Computed values

A Zn atom (neighbours O at 1.96, 1.97, 1.99 and 2.02 Å; nearest metal In at 2.96 Å; 2.57 Å from the defect) at interstitial H (charge +1; as a hydroxyl; nearest metals Zn at 2.6 Å, Zn at 2.6 Å and In at 3.1 Å) in low-density non-crystalline InGaZnO₄ (mass density 4.75 g/cm³) was studied in r2SCAN ΔSCF (remark: not checked against measurements; a learned potential made the glass; without the cell's charged background, about 0.2 eV higher per unit of positive charge), where its Zn 2p chemical shift in binding energy, referenced to the average of all Zn sites in the defect-free film equals -0.20 eV.
A surface Si atom (bonded to 3 O, and to O of the adsorbate; 2.3 Å below the adsorbate-free surface's top heavy atom) beside reacted N2O (turned into CH3N2O (with CH3 from the slab, on Si)) on CH₃-terminated α-cristobalite SiO₂(101) (4.9 Si-CH₃/nm²) (coverage = 0.61/nm2) was studied in PBEsol ΔSCF on r2SCAN+rVV10 geometries (remark: its lab check passed, but had no case like this; other products may be lower), where its Si 2p3/2 binding energy (referenced to the vacuum level of the adsorbate-free surface, calibrated to one measured line) equals 107.31 eV and its ΔEB(Si 2p3/2) relative to the substrate line equals 0.09 eV.